At the DFT (LDA) level, polar o-HfO₂ co-doped with cation-site Y (6.25%) and anion-site H (3.12%) (fully relaxed Hf₃₀Y₂O₆₂H₂ supercell, one special quasi-random structure) (remark: not checked against measurements) shows a Hill bulk modulus of 230 GPa and a Hill shear modulus of 113 GPa.

At the DFT (PBEsol) level, Na-substituted polar orthorhombic Hf₀.₅Zr₀.₅O₂ with Na on 6.25% of cation sites and 4.69% of the O sites vacant to compensate it (fully relaxed Hf₁₅Zr₁₅Na₂O₆₁ supercell, one special quasi-random structure) (remark: not checked against measurements) shows a Hill bulk modulus of 189 GPa and a Hill shear modulus of 81 GPa.

According to r2SCAN+rVV10, Pca21-phase HfO₂ doped with 3.12% Al and 3.12% Y (cation-site basis) and containing 1.56% compensating O vacancies (O-site basis) (fully relaxed Hf₃₀AlYO₆₃ supercell, one special quasi-random structure) (remark: not checked against measurements) has a Hill bulk modulus of 212 GPa and a Hill shear modulus of 109 GPa.

According to DFT (PBEsol), polar o-ZrO₂ co-doped with cation-site V (6.25%) and anion-site N (3.12%) (fully relaxed Zr₃₀V₂O₆₂N₂ supercell, one special quasi-random structure) (remark: not checked against measurements) has a Hill bulk modulus of 185 GPa and a Hill shear modulus of 93 GPa.